Q: What does r2SCAN give for Zr3Ti2NbN6 (C2/m)?
A: The mean separation ⟨d⟩ between niobium and its 6 closest neighbors is 2.272 Å and the mean separation ⟨d⟩ between titanium and its 6 closest neighbors is 2.207 Å.

Task: estimate the r2SCAN result for rocksalt-derived Mg2N3Nb (No. 12).
Answer: mean separation ⟨d⟩ between niobium and its 6 closest neighbors 2.111 Å

Q: What does PBEsol give for Nb2Se5 (No. 15)?
A: The mean separation ⟨d⟩ between niobium and its 6 closest neighbors is 2.560 Å.

Task: estimate the r2SCAN result for ordered LuTa0.5Nb0.5Se4 (No. 5).
Answer: mean separation ⟨d⟩ between niobium and its 6 closest neighbors 2.601 Å and mean separation ⟨d⟩ between tantalum and its 6 closest neighbors 2.586 Å

Q: What does r2SCAN give for N5Nb2Ta (No. 36)?
A: The mean separation ⟨d⟩ between niobium and its 6 closest neighbors is 2.091 Å.

Task: estimate the r2SCAN result for ordered Ta0.5Nb0.5As0.5P0.5 (No. 8).
Answer: mean separation ⟨d⟩ between niobium and its 6 closest neighbors 2.580 Å and mean separation ⟨d⟩ between tantalum and its 6 closest neighbors 2.581 Å

Task: estimate the HSE06 result for Cu4Ta3NbO12 (C2).
Answer: mean separation ⟨d⟩ between niobium and its 6 closest neighbors 2.003 Å and mean separation ⟨d⟩ between tantalum and its 6 closest neighbors 2.001 Å

Task: estimate the r2SCAN result for ordered Ta0.5Nb0.5Ti0.5Hf1.5Si2 (No. 6).
Answer: mean separation ⟨d⟩ between niobium and its 6 closest neighbors 2.685 Å and mean separation ⟨d⟩ between hafnium and its 6 closest neighbors 2.719 Å

Q: What does HSE06 give for Cu2TaNbO6 (C2/m)?
A: The mean separation ⟨d⟩ between niobium and its 6 closest neighbors is 2.000 Å and the mean separation ⟨d⟩ between tantalum and its 6 closest neighbors is 2.001 Å.

Task: estimate the HSE06 result for ScNbO4 (P21/c).
Answer: mean separation ⟨d⟩ between niobium and its 6 closest neighbors 1.981 Å

Q: What does r2SCAN give for AsNb4P5Ta2 (No. 8)?
A: The mean separation ⟨d⟩ between niobium and its 6 closest neighbors is 2.560 Å.

Task: estimate the r2SCAN result for ordered Ta0.25Nb0.75As0.25P0.75 (No. 8).
Answer: mean separation ⟨d⟩ between niobium and its 6 closest neighbors 2.564 Å and mean separation ⟨d⟩ between tantalum and its 6 closest neighbors 2.556 Å